DFT results

[PBEsol ΔSCF on r²SCAN+rVV10 geometries] clean (110)-oriented RuAl surface, surface Ru atom (bonded to 6 Al and 4 Ru, and to N of the adsorbate; 0.2 Å above the adsorbate-free surface's top heavy atom) beside intact adsorbed SiMe3(NMe2), 1.00 nm⁻² coverage (remark: its lab check passed, but had no case like this): ΔBE(Ru 3d5/2) vs. the substrate peak = 0.15 eV